DFT results

Crystal & Space group & Case & Theory & Remark & Result \\
\hline
Ca$_2$ZrSnO$_6$ & R3 & n-type carriers & r²SCAN + spin-orbit coupling & - & 600 K Seebeck coefficient when doped to 1e+18 carriers per cubic centimeter -652 μV K⁻¹; 600 K Seebeck coefficient when doped to 1e+19 carriers per cubic centimeter -454 μV K⁻¹; 600 K Seebeck coefficient when doped to 1e+20 carriers per cubic centimeter -261 μV K⁻¹; 600 K Seebeck coefficient when doped to 1e+21 carriers per cubic centimeter -103 μV K⁻¹ \\
ReNCl$_4$ & I4 & n-type carriers & HSE06 + spin-orbit coupling & - & 600 K Seebeck coefficient when doped to 1e+18 carriers per cubic centimeter -690 μV K⁻¹; 600 K Seebeck coefficient when doped to 1e+19 carriers per cubic centimeter -492 μV K⁻¹; 600 K Seebeck coefficient when doped to 1e+20 carriers per cubic centimeter -296 μV K⁻¹; 600 K Seebeck coefficient when doped to 1e+21 carriers per cubic centimeter -119 μV K⁻¹ \\
YInSeS & P-6m2 & electrons & r²SCAN + spin-orbit coupling & The undoped crystal's own electrons and holes change the coefficient by 10 μV/K or more up to 10¹⁸ per cm³ at 900 K, and the second set's often at heavier doping and lower temperature too. Those values hang on the gap, and on giving electrons and holes the same relaxation time. r2SCAN usually makes a gap too narrow. HSE06 gives these bands a gap of 1.16 eV & 600 K Seebeck coefficient when doped to 1e+18 carriers per cubic centimeter -625 μV K⁻¹; 600 K Seebeck coefficient when doped to 1e+19 carriers per cubic centimeter -430 μV K⁻¹; 600 K Seebeck coefficient when doped to 1e+20 carriers per cubic centimeter -256 μV K⁻¹; 600 K Seebeck coefficient when doped to 1e+21 carriers per cubic centimeter -125 μV K⁻¹ \\
monoclinic RbTaO$_3$ & - & n-type carriers & HSE06 + spin-orbit coupling & - & 600 K Seebeck coefficient when doped to 1e+18 carriers per cubic centimeter -697 μV K⁻¹; 600 K Seebeck coefficient when doped to 1e+19 carriers per cubic centimeter -499 μV K⁻¹; 600 K Seebeck coefficient when doped to 1e+20 carriers per cubic centimeter -300 μV K⁻¹; 600 K Seebeck coefficient when doped to 1e+21 carriers per cubic centimeter -94 μV K⁻¹ \\
MgGa$_2$SnO$_6$ & R3 & hole carriers & r²SCAN + spin-orbit coupling & - & 600 K Seebeck coefficient when doped to 1e+18 carriers per cubic centimeter 833 μV K⁻¹; 600 K Seebeck coefficient when doped to 1e+19 carriers per cubic centimeter 634 μV K⁻¹; 600 K Seebeck coefficient when doped to 1e+20 carriers per cubic centimeter 436 μV K⁻¹; 600 K Seebeck coefficient when doped to 1e+21 carriers per cubic centimeter 243 μV K⁻¹ \\
Te2SeO7 & Pmn21 & electrons & r²SCAN + spin-orbit coupling & - & 600 K Seebeck coefficient when doped to 1e+18 carriers per cubic centimeter -740 μV K⁻¹; 600 K Seebeck coefficient when doped to 1e+19 carriers per cubic centimeter -542 μV K⁻¹; 600 K Seebeck coefficient when doped to 1e+20 carriers per cubic centimeter -345 μV K⁻¹; 600 K Seebeck coefficient when doped to 1e+21 carriers per cubic centimeter -155 μV K⁻¹ \\
C$_2$H$_3$CuN$_4$S & P2$_1$/c & n-type carriers & HSE06 + spin-orbit coupling & The electrons are so heavy that they may hop rather than move in bands, which the calculation assumes & 600 K Seebeck coefficient when doped to 1e+18 carriers per cubic centimeter -799 μV K⁻¹; 600 K Seebeck coefficient when doped to 1e+19 carriers per cubic centimeter -600 μV K⁻¹; 600 K Seebeck coefficient when doped to 1e+20 carriers per cubic centimeter -402 μV K⁻¹; 600 K Seebeck coefficient when doped to 1e+21 carriers per cubic centimeter -200 μV K⁻¹ \\
Ag$_2$In$_2$GeSe$_6$ & Cc & n-type carriers & HSE06 + spin-orbit coupling & - & 600 K Seebeck coefficient when doped to 1e+18 carriers per cubic centimeter -376 μV K⁻¹; 600 K Seebeck coefficient when doped to 1e+19 carriers per cubic centimeter -190 μV K⁻¹; 600 K Seebeck coefficient when doped to 1e+20 carriers per cubic centimeter -68 μV K⁻¹ \\
KNaS2O7 & P-1 & holes & r²SCAN + spin-orbit coupling & The holes are so heavy that they may hop rather than move in bands, which the calculation assumes & 600 K Seebeck coefficient when doped to 1e+18 carriers per cubic centimeter 844 μV K⁻¹; 600 K Seebeck coefficient when doped to 1e+19 carriers per cubic centimeter 646 μV K⁻¹; 600 K Seebeck coefficient when doped to 1e+20 carriers per cubic centimeter 448 μV K⁻¹; 600 K Seebeck coefficient when doped to 1e+21 carriers per cubic centimeter 248 μV K⁻¹ \\
TiAs$_2$O$_7$ & C2/c & hole carriers & HSE06 + spin-orbit coupling & - & 600 K Seebeck coefficient when doped to 1e+18 carriers per cubic centimeter 758 μV K⁻¹; 600 K Seebeck coefficient when doped to 1e+19 carriers per cubic centimeter 560 μV K⁻¹; 600 K Seebeck coefficient when doped to 1e+20 carriers per cubic centimeter 362 μV K⁻¹; 600 K Seebeck coefficient when doped to 1e+21 carriers per cubic centimeter 170 μV K⁻¹ \\
stillwellite-type CaBPO$_5$ & - & n-type carriers & HSE06 + spin-orbit coupling & - & 600 K Seebeck coefficient when doped to 1e+18 carriers per cubic centimeter -497 μV K⁻¹; 600 K Seebeck coefficient when doped to 1e+19 carriers per cubic centimeter -302 μV K⁻¹; 600 K Seebeck coefficient when doped to 1e+20 carriers per cubic centimeter -126 μV K⁻¹ \\
Ga$_2$S$_3$ & Cm & n-type carriers & r²SCAN + spin-orbit coupling & - & 600 K Seebeck coefficient when doped to 1e+18 carriers per cubic centimeter -555 μV K⁻¹; 600 K Seebeck coefficient when doped to 1e+19 carriers per cubic centimeter -362 μV K⁻¹; 600 K Seebeck coefficient when doped to 1e+20 carriers per cubic centimeter -196 μV K⁻¹; 600 K Seebeck coefficient when doped to 1e+21 carriers per cubic centimeter -72 μV K⁻¹ \\
Sb$_3$AsS$_6$ & Pmc2$_1$ & n-type carriers & HSE06 + spin-orbit coupling & - & 600 K Seebeck coefficient when doped to 1e+18 carriers per cubic centimeter -532 μV K⁻¹; 600 K Seebeck coefficient when doped to 1e+19 carriers per cubic centimeter -336 μV K⁻¹; 600 K Seebeck coefficient when doped to 1e+20 carriers per cubic centimeter -156 μV K⁻¹; 600 K Seebeck coefficient when doped to 1e+21 carriers per cubic centimeter -39 μV K⁻¹ \\
B2 ScRh & Pm$\bar{3}$m & n-type carriers & r²SCAN + spin-orbit coupling & The undoped crystal's own electrons and holes change the coefficient by 10 μV/K or more up to 10²¹ per cm³ at 300 K, up to 10²¹ at 600 K and up to 10²¹ at 900 K, and the second set's often at heavier doping and lower temperature too. Those values hang on the overlap, and on giving electrons and holes the same relaxation time & 600 K Seebeck coefficient when doped to 1e+18 carriers per cubic centimeter -5 μV K⁻¹; 600 K Seebeck coefficient when doped to 1e+19 carriers per cubic centimeter -5 μV K⁻¹; 600 K Seebeck coefficient when doped to 1e+20 carriers per cubic centimeter -6 μV K⁻¹; 600 K Seebeck coefficient when doped to 1e+21 carriers per cubic centimeter -10 μV K⁻¹ \\
AsSe$_2$ & C2/m & hole carriers & r²SCAN + spin-orbit coupling & The undoped crystal's own electrons and holes change the coefficient by 10 μV/K or more up to 10¹⁹ per cm³ at 900 K, and the second set's often at heavier doping and lower temperature too. Those values hang on the gap, and on giving electrons and holes the same relaxation time. r2SCAN usually makes a gap too narrow. HSE06 gives these bands a gap of 1.06 eV & 600 K Seebeck coefficient when doped to 1e+18 carriers per cubic centimeter 554 μV K⁻¹; 600 K Seebeck coefficient when doped to 1e+19 carriers per cubic centimeter 363 μV K⁻¹; 600 K Seebeck coefficient when doped to 1e+20 carriers per cubic centimeter 174 μV K⁻¹; 600 K Seebeck coefficient when doped to 1e+21 carriers per cubic centimeter 71 μV K⁻¹ \\
Ag$_3$PO$_4$ & Pmn2$_1$ & hole carriers & r²SCAN + spin-orbit coupling & The undoped crystal's own electrons and holes change the coefficient by 10 μV/K or more up to 10¹⁹ per cm³ at 600 K and up to 10²⁰ at 900 K, and the second set's often at heavier doping and lower temperature too. Those values, of which some even have their sign reversed, hang on the gap, and on giving electrons and holes the same relaxation time. r2SCAN usually makes a gap too narrow. HSE06 gives these bands a gap of 1.85 eV & 600 K Seebeck coefficient when doped to 1e+18 carriers per cubic centimeter 63 μV K⁻¹; 600 K Seebeck coefficient when doped to 1e+19 carriers per cubic centimeter 600 μV K⁻¹; 600 K Seebeck coefficient when doped to 1e+20 carriers per cubic centimeter 419 μV K⁻¹; 600 K Seebeck coefficient when doped to 1e+21 carriers per cubic centimeter 223 μV K⁻¹ \\